First-principles data

Calculations on the α-PbO2 form of TiO2 co-doped on the Ti sublattice with 1 B and 1 Ta per 16 formula units (lowest-energy configuration found, zero stress, space group P1) with HSE06 on r²SCAN+rVV10 geometries (remark: not checked against measurements; the α-PbO2-type cell's phonons weren't tested) yield a calculated band gap of 4.3 eV.
Calculations on Zr-site co-substituted SrZrO3 perovskite (1 Y + 1 Ta, 8-f.u. cell) (lowest-energy arrangement identified, zero stress, space group P-1) with r²SCAN+rVV10 (remark: not checked against measurements) yield a calculated band gap of 3.6 eV.